Q: What does HSE06 ΔSCF give for a Si atom (bonded to 3 O at 1.62 to 1.64 Å and 1 In at 2.65 Å; 1.3 Å from the defect's centre; 1.2 Å into the amorphous SiO2 from the interface) at an O vacancy (charge 0; 0.4 Å into the amorphous SiO2 from the interface) in a stack of a-SiO2/a-InGaZnO4 stack (model 2) (remark: atoms' shifts narrowly missed their lab check; one small model of the interface; includes a wider rearrangement of the stack; the frozen core made Si's shifts 12% too large in test molecules)?
A: The silicon 2p binding energy minus its average over the interior of the amorphous SiO2 lacking the defect is -1.08 eV.

Task: estimate the binary-encounter-Bethe (BEB) theory on Hartree-Fock orbitals with an ωB97M-V threshold result for gaseous SiBr2I (name: dibromoiodosilyl radical) (remark: not checked against measurements).
Answer: total ionisation cross section σ_ion for 10 eV electrons 0.238 Å², total ionisation cross section σ_ion for 12 eV electrons 1.00 Å², total ionisation cross section σ_ion for 15 eV electrons 3.65 Å², total ionisation cross section σ_ion for 20 eV electrons 7.83 Å², total ionisation cross section σ_ion for 30 eV electrons 12.6 Å² and total ionisation cross section σ_ion for 50 eV electrons 15.6 Å²

Task: estimate the rev-vdW-DF2//r²SCAN+rVV10 result for the reaction SiCl4(g) + H* → SiCl3* + HCl(g) (exchange with a surface group; the two bonds swap partners) at a surface Si atom that is rebonded to a step on H-passivated Si(001)-(2×1) with rebonded SB step edges (surface supercell of 4.73 nm²) (remark: not checked against measurements; a lower path may exist).
Answer: activation barrier relative to the adsorbed state 1.79 eV, E_TS relative to separated reactants 1.43 eV, reverse activation energy from the adsorbed products 1.40 eV and overall energy barrier including desorption (largest rise from any state to a later one) 1.79 eV

Task: estimate the r²SCAN with half a core hole result for an O atom (neighbours In at 2.09 Å (which has 5 O), In at 2.09 Å (6 O), In at 2.11 Å (5 O)) in a-In2O3 (defect-free quenched configuration #1, spectral broadening 1 eV, measured ZnO peak used as the energy calibration standard) (remark: not checked against measurements; a learned potential made the glass).
Answer: O K-edge σ_abs at peak 1 of 3 1.03 Mb, O K-edge absorption cross section at the 2nd of 3 peaks 0.91 Mb and peak absorption cross section σ_peak at the oxygen K edge (3rd peak out of 3) 0.92 Mb

Q: What does transition-state theory on HSE06-D3(BJ)//r²SCAN+rVV10 give for the reaction MoCl5 → MoCl4* + Cl* at a full inhibitor layer of bis(dimethylamino)dimethylsilane (bound by SiMe2(NMe2)2 + H* → SiC4H12N* + C2H7N; 2.0 per nm²), less one molecule per cell, on non-crystalline TiO2 with 4.1 surface OH groups per square nanometer (supercell area 1.46 nm², p_gas = 10 Pa) (remark: not checked against measurements; from a constrained structure, not a true saddle; one patch of a glass that a learned potential made; with estimated vibrations)?
A: The log10 of the forward rate constant from the adsorbed state (s⁻¹) at 400 °C is 9.6.

Task: estimate the DD-PBE0 result for the peroxide state of self-trapped holes (charge +2) in amorphous In-Ga oxide with cation ratio In:Ga = 1:1 (within a few Å of an O site at E_V, initially d(O–Ga) = 1.87 Å and d(O–In) = 2.04, 2.23 Å) (remark: a learned potential made the glass; not checked against measurements, and a related check on crystals missed; one site in one model).
Answer: (+2/0) charge transition level below the CBM 1.56 eV and (+2/0) charge transition level above the VBM 1.97 eV

Q: What does detailed balance with unit sticking on rev-vdW-DF2 give for a SiH4 surface species on NiSi(010) with Ni and Si in the outermost layer (axis lengths b < a < c) (remark: this method missed its lab check on binding energies; some starts fell apart, so it may be short-lived)?
A: The log10(k_des/s⁻¹) at 200 °C is 7.8, the log10(k_des/s⁻¹) at 300 °C is 9.2 and the log10(k_des/s⁻¹) at 400 °C is 10.1.

Q: What does HSE06 give for Al on N's site in a stack of amorphous HfO2 between TiN(111) electrodes with 5.2 more O per nm² (in the electrode's outer plane at interface 1, at a site bonded to 6 Ti, 8.6×10¹³ per cm²) (remark: one site in one model; the defect moves or rebonds away from this site; includes a wider rearrangement of the stack; run without spin; only its sign was checked against measurements)?
A: The electron barrier shift (positive for an increase in effective work function) is 0.43 eV.

Task: estimate the r²SCAN+rVV10//rev-vdW-DF2 result for monoclinic Al9Rh2 (P21/c).
Answer: E_form -0.5 eV atom⁻¹

Q: What does r²SCAN-D4//ωB97X-D3(BJ) give for the gas-phase dissociative ionization e⁻ + Si(OMe)2(OtBu) → Si(OMe)(OtBu)⁺ + OCH3 + 2 e⁻ (remark: not checked against measurements)?
A: The thermochemical reaction threshold ΔE(0 K) is 10.82 eV.

Task: estimate the r²SCAN-D4/SMD//B3LYP-D4 result for the aqueous cleavage of the Ge-H bond of Ge(SiH3)2(OH)-H (a cluster model of SiGe) by HF2⁻ (3 further explicit waters, etchant at 1 mol/L, direct path with no adduct) (remark: this method missed its lab check).
Answer: Gibbs free energy of the reactant complex relative to the separated reactants at 25 °C 15.8 kJ/mol, Gibbs free energy of activation for Ge–F bond formation, Ge–H bond cleavage and H transfer at 25 °C relative to the separated reactants 94.1 kJ/mol and free energy of the product complex with respect to the isolated reactants at 25 °C -9.1 kJ/mol

Q: What does r²SCAN on HSE06 geometries give for Al on Zn's site next to a vacancy of In in InGaZnO4 (P2/m) (Ga and Zn ordered in rows, charge -1, spin 1/2, on the In site with 6 O at a mean 2.19 Å, about Cs symmetry, nucleus: Ga with 5 O at 1.87 to 2.17 Å, 3.7 Å from the atom with the most spin, mean of 2 alike)?
A: The ⁶⁹Ga quadrupole coupling constant is 8.80 MHz and the site spin magnetisation (Voronoi-cell integration) is -0.001 electrons.